Task: estimate the OFR2 result for tetragonal Ti2Ni12AlGa (I4/mmm) (remark: doubtful: it includes the strain energy of another functional's geometry).
Answer: energy relative to the composition-weighted average of TiNi6Ga and TiNi6Al in their P4/mmm forms 0.484 meV per atom